We ran HSE on a neutral sulfur vacancy (site 2 of 3) in a sheet of ZrReS4 (36-atom cell, from the pure elements) (remark: doubtful: it includes the strain energy of another functional's geometry) and found that its formation energy E_f is 2.6 eV.
We ran SCAN on CdSnO3 (P21/m) (remark: doubtful) and found that its direction-averaged hole mass mh (harmonic mean) is 0.941 m_0.
When the (11-20) surface of LaGa2Ge2 (P-3m1, #164) (6.6 Å film) is calculated with HSE, the calculated energy band gap is 0.0 eV.
When a neutral Y vacancy in Y2Ni3Cu (P63/mmc) (36-atom cell) is calculated with r2SCAN+rVV10, the near-Fermi-level density of states (DOS, window half-width ≈ 0.4 eV) is 0.593 states/eV per atom.